Crystal, Space group, Case, Theory, Result
Zr3RhAl3Ge2, P-62m, -, DFT-r2SCAN, optical absorption per unit volume of a small spherical particle in water between 400 and 700 nm 12 μm²/μm³; optical absorption per unit volume of a small spherical particle in water between 700 and 1350 nm 4.5 μm²/μm³
CsCl-type UAs, -, -, DFT-r2SCAN, 6d orbital population per U atom (occupied states) 2.5; 5f orbital population per U atom (occupied states) 3.0; centroid of the occupied U 5f PDOS (EF = 0) -0.63 eV; 4s orbital population per As atom (occupied states) 1.4; centroid of the occupied As 4s PDOS (EF = 0) -10.65 eV; 4p orbital population per As atom (occupied states) 3.4
Ba2AgZn, Amm2, -, DFT-r2SCAN, wavelength at the reflectance minimum 410 nm; reflectance R(λ_dip) 37 %
XeF4, P21/c, -, r2SCAN+rVV10, mh* along c 1.8 m₀; mh* (∥ b) 2.9 m₀; hole effective mass perpendicular to the bc plane 14 m₀
Ti6CN, P-31c, -, DFT-r2SCAN, shear modulus μ 50.1 GPa; modulus of elasticity in tension 136 GPa; lateral contraction ratio ν 0.36; density 4.61 g cm⁻³; incompressibility K 159 GPa; Ranganathan–Ostoja-Starzewski anisotropy index 3.2
CaMg12Zn5, Immm, -, DFT-r2SCAN, N_3d(EF) of Ca in states/(eV·Ca atom) 1.06; N_3d(EF) of Zn in states/(eV·Zn atom) 0.005
La2Au4Ga3Sn, P-4m2, 119Sn Mössbauer spectrum, DFT-r2SCAN, chemical isomer shift of tin relative to SnO2 or CaSnO3 1.84 mm/s; quadrupole splitting (QS) at the Sn site 0.89 mm/s; Vzz at the Sn nucleus -10.8 ×10²¹ V/m²; asymmetry parameter η of the Sn EFG tensor 0.00
Ba2Zn3Ga, Fmmm, -, DFT-r2SCAN, N_5d(EF) of Ba in states/(eV·Ba atom) 1.23; N_3d(EF) of Zn in states/(eV·Zn atom) 0.011; N_4s(EF) of Ga in states/(eV·Ga atom) 0.037; N_4p(EF) of Ga in states/(eV·Ga atom) 1.40